Calculated properties

Within DFT-PBEsol, AgAl$_{3}$Ba$_{2}$ [R$\bar{3}$m] is found to have an incompressibility of 47 GPa.